First-principles data

With PBE, we obtain for distrontium cuprate(001) surface [Immm] (12.7 Å thick film) (remark: doubtful) a density of states within about 0.2 eV of the Fermi level of 0.120 states/eV per atom.
With PBE+D3(BJ), we obtain for a sheet of ZrTe2 [P-3m1] (1 layer) a density of states within about 0.2 eV of the Fermi level of 0.340 states/eV per atom.
With LDA, we obtain for a two-dimensional crystal of 2H-tantalum(IV) sulfide [P6$_{3}$/mmc] (3 layers thick) a density of states within about 0.2 eV of the Fermi level of 0.738 states/eV per atom.
Calculations on β1-trinickel silicide(111) surface (4.0 Å thick film) with LDA yield a density of states within about 0.2 eV of the Fermi level of 1.162 states/eV per atom.
With PBEsol, we obtain for a (001) thin film of nickel monosilicide (~8 Å thick) a density of states within about 0.2 eV of the Fermi level of 0.505 states/eV per atom.
Calculations on Co$_{2}$NiSi$_{6}$(10$\bar{1}$0) surface [P$\bar{3}$m1] (13.1 Å thick film) with PBE yield a density of states within about 0.2 eV of the Fermi level of 0.385 states/eV per atom.
With PBEsol, we obtain for MnP-type palladium monosilicide(001) surface [Pnma] (9.1 Å thick film) a density of states within about 0.2 eV of the Fermi level of 0.489 states/eV per atom.
Calculations on gold dioxide(001) surface [I4$_{1}$/amd] (9.5 Å thick film) with PBEsol yield a density of states within about 0.2 eV of the Fermi level of 0.964 states/eV per atom.